Compound  Space group  System  Theory  Remark  Critical defect density nc for a 10% loss of lattice thermal conductivity (LTC) at 300 K [per cm³]  Critical defect density nc for a 50% loss of lattice thermal conductivity (LTC) at 300 K [per cm³]
3C-SiC  F-43m  interstitial Ta, charge +3, no free-carrier scattering  PBEsol (partly with r2SCAN force constants) + T-matrix and Boltzmann transport  the same calculation in r2SCAN missed its lab check on dopants that give free carriers; the defect's scattering is probably a little low; may not be converged in the phonon mesh; from a small supercell, whose images affect the defect strongly; rough, as a distortion around the defect is nearly unstable  9.8e+17  1.7e+19